DFT results

Ca₂MgAu₃Al₄ (C222, No. 21), Ga_Al (site 1 of 3), 1 of 12 replaced | DFT (r2SCAN) | density of states within about 0.4 eV of the Fermi level: 0.461 states/eV per atom
Ru3CoRh2Al6 (Cmmm), Pt substituting for Co, 1 in 4 | AM05 | density of states within about 0.4 eV of the Fermi level: 0.480 states/eV per atom
BaMg₆Sn₂ (P4/mmm, No. 123) | rev-vdW-DF2 | density of states within about 0.4 eV of the Fermi level: 0.305 states/eV per atom
Zr₃Ti₂Sb₃ (P6₃/mcm, No. 193), W_Ti, 1 of 8 replaced | OFR2 | density of states within about 0.4 eV of the Fermi level: 0.882 states/eV per atom
TiMo₃Se₃Te₅ (P1, No. 1) | vdW-DF-cx | density of states within about 0.4 eV of the Fermi level: 0.464 states/eV per atom
NbWMo6 (P4/mmm) | DFT (r2SCAN) | density of states within about 0.4 eV of the Fermi level: 0.478 states/eV per atom
Ta₄Nb₃V (P4/mmm, No. 123) | r2SCAN+D3(BJ) | density of states within about 0.4 eV of the Fermi level: 1.354 states/eV per atom
Nb₂RhAl₃ (P6₃/mmc, No. 194), Rh_Al⁰, 36-atom simulation cell | hybrid DFT (HSE06) | density of states within about 0.4 eV of the Fermi level: 0.512 states/eV per atom
Sr₂N₂I (P-1, No. 2) | vdW-DF-cx | density of states within about 0.4 eV of the Fermi level: 0.417 states/eV per atom
FeSN (Pmn2₁, No. 31) | rVV10 | density of states within about 0.4 eV of the Fermi level: 0.333 states/eV per atom | spin polarisation near the Fermi level: -14.39 % | largest spin moment on one atom: 0.732 μB
Ru₂Co₃ (P3m1, No. 156), Ni_Ru (site 4 of 4), dopant: Ni, 25% | DFT-LDA (remark: doubtful) | density of states within about 0.4 eV of the Fermi level: 1.266 states/eV per atom | spin polarisation near the Fermi level: -11.83 % | net spin moment of the cell: 6.266 μB | largest spin moment on one atom: 1.630 μB
Nb3Au (Pm-3n) | r2SCAN+rVV10 | density of states within about 0.4 eV of the Fermi level: 1.137 states/eV per atom
MnPt₇ (I4/mmm, No. 139), Co_Mn, 1 of 4 replaced | DFT (r2SCAN) | density of states within about 0.4 eV of the Fermi level: 1.005 states/eV per atom | spin polarisation near the Fermi level: 2.88 % | net spin moment of the cell: 1.623 μB | largest spin moment on one atom: 4.285 μB
Ca₂Pd₃AgSb₄ (C222, No. 21), Co_Pd (5-fold site), 1 of 9 replaced | DFT (PBEsol) | density of states within about 0.4 eV of the Fermi level: 0.406 states/eV per atom
CaYPd₅Ge₂ (P4/mmm, No. 123), Al_Ge, 1 of 8 replaced | DFT (r2SCAN) | density of states within about 0.4 eV of the Fermi level: 0.460 states/eV per atom
Mo7Ni (Im-3m), neutral Ni vacancy, 32-atom cell | DFT (PBEsol) (remark: doubtful: the average over energy may be far from the value at the Fermi level itself, and can even change the other way) | density of states within about 0.4 eV of the Fermi level: 0.874 states/eV per atom
Ti₂Ta₃Ge₃ (P6₃/mcm, No. 193), Ti_Ta⁰, 32-atom simulation cell | hybrid DFT (HSE06) (remark: doubtful: the cells may differ in a second way, such as a distortion that only some of them made, so their differences needn't come from the stated change) | density of states within about 0.4 eV of the Fermi level: 0.482 states/eV per atom
W₂TiSi₂C₅ (P3m1, No. 156), Sb_Si (site 2 of 2), 1 of 8 replaced | hybrid DFT (HSE06) | density of states within about 0.4 eV of the Fermi level: 0.257 states/eV per atom
Ta₂WMo₂Si₃ (C2/c, No. 15), W_Ta⁰, 32-atom simulation cell | DFT (r2SCAN) | density of states within about 0.4 eV of the Fermi level: 0.468 states/eV per atom
infinite-layer barium cuprate | GAM | density of states within about 0.4 eV of the Fermi level: 0.378 states/eV per atom
Au₄Zn₃In (P4/mmm, No. 123), V_Zn⁰ (site 2 of 3), 32-atom simulation cell | DFT-LDA | density of states within about 0.4 eV of the Fermi level: 0.275 states/eV per atom
Ni₈Au (I4/mmm, No. 139), Pd_Ni (next to 2 Au and 10 Ni), dopant: Pd, 12.5% | DFT-LDA | density of states within about 0.4 eV of the Fermi level: 1.605 states/eV per atom | spin polarisation near the Fermi level: -57.23 % | net spin moment of the cell: 4.415 μB | largest spin moment on one atom: 0.618 μB
BaCaTa₂O₆ (P4/mmm, No. 123), V_Ca⁰, 40-atom simulation cell | r2SCAN+D3(BJ)+SOC | density of states within about 0.4 eV of the Fermi level: 0.218 states/eV per atom
Pd₃Pt₂Ag₃ (Amm2, No. 38) | DFT (r2SCAN) | density of states within about 0.4 eV of the Fermi level: 0.758 states/eV per atom | energy of mixing from Pt5Ag3 and Pd5Ag3 in the Amm2 structure: -16.62 meV/atom
Sr8Pd5Au (I-4), Ba substituting for Sr (next to 1 Au and 2 Pd), 1 in 16 | DFT (PBEsol) | density of states within about 0.4 eV of the Fermi level: 0.469 states/eV per atom
CrMo₃C₂N₂ (P3m1, No. 156), V_C⁰ (next to 6 Mo), 32-atom simulation cell | TASK | density of states within about 0.4 eV of the Fermi level: 0.416 states/eV per atom
HfNbN₂ (P-6m2, No. 187), B_N (next to 3 Hf and 3 Nb), 1 of 24 replaced | hybrid DFT (HSE06) | density of states within about 0.4 eV of the Fermi level: 0.213 states/eV per atom
AuBi2As (R3m), Pb substituting for As, 1 in 7 | HISS | density of states within about 0.4 eV of the Fermi level: 0.372 states/eV per atom
Ti3TaC2 (R-3m), B substituting for C (next to 6 Ti), 1 in 8 | SOGGA | density of states within about 0.4 eV of the Fermi level: 0.661 states/eV per atom
Ca2Mg3In2 (P-1) | DFT (r2SCAN) | density of states within about 0.4 eV of the Fermi level: 0.505 states/eV per atom
Hf2Si (I4/mcm), Ta substituting for Hf, 1 in 16 | rev-vdW-DF2 | density of states within about 0.4 eV of the Fermi level: 0.442 states/eV per atom
Pd₈GaTe₂ (P-1, No. 2) | hybrid DFT (HSE06) | density of states within about 0.4 eV of the Fermi level: 0.311 states/eV per atom